r2SCAN run on antifluorite Rh2As, Sn atom occupying an As lattice site, 1 in 8 finished: average DOS within approximately ±0.4 eV of the Fermi level = 0.416 states/eV per atom
r2SCAN+D3(BJ) run on AlBAsSb (11-20) surface (R3m), 7.8 Å film finished: calculated VBM–CBM gap = 0.45 eV